- OH-terminated amorphous SiO₂ (4.1 OH nm⁻²), reaction [C2HN3]H* + RuO4 → [C2HN3]ORuO2(OH)* at a full inhibitor layer of 1,2,4-triazole (bound by triazole + OH* → C2H2N3* + H2O; 3.4 per nm²), less one molecule per cell,, 1.45 nm² supercell, gas pressure 10 Pa: transition-state theory on optB88-vdW//r²SCAN+rVV10 (remark: not checked against measurements; from a constrained structure, not a true saddle; one patch of a glass that a learned potential made; the slab has a lower form; with estimated vibrations) Arrhenius activation energy of the reaction from the adsorbed state at 250 °C 0.95 eV, common logarithm of the forward reaction rate coefficient (per second, from the adsorbed state) at 250 °C 2.1, common logarithm of the rate coefficient for the reverse process (per second) at 250 °C -7.1, log10 of the reactive uptake coefficient at 250 °C -8.9
- amorphous Si₃N₄, surface groups: 4.3 NH₂/nm² + 4.3 NH/nm², reaction Ru(tmm)(CO)3 → Ru(tmm)(CO)2* + CO (Ru(tmm)(CO)3 = tricarbonyl(trimethylenemethane)ruthenium), 1.16 nm² supercell, gas pressure 10 Pa: transition-state theory on HSE06-D3(BJ)//r²SCAN+rVV10 (remark: r2SCAN+rVV10 missed its lab check on sticking probabilities; its edge-sharing tetrahedra may be unusually reactive; one patch of a glass that a learned potential made; the slab has a lower form) Arrhenius activation energy of the reaction from the adsorbed state at 250 °C 1.58 eV, common logarithm of the forward reaction rate coefficient (per second, from the adsorbed state) at 250 °C -2.3, common logarithm of the rate coefficient for the reverse process (per second) at 250 °C 3.8, log10 of the reactive uptake coefficient at 250 °C -13.1